With optB88-vdW//rev-vdW-DF2, we obtain for the reaction Ir(acac)(CO)2* → Ir(acac)(CO)* + CO* on Ir(211) precovered with 4.4 Al per nm² (1.82 nm² cell, acac: acetylacetonate) (remark: the same calculation in rev-vdW-DF2 missed its lab check on clean surfaces' barriers; only an estimate, as no saddle converged) an apparent activation energy relative to the gas-phase reactant of -2.92 eV and a ΔE_a,app (covered − clean), with gas-phase reference states of 1.32 eV.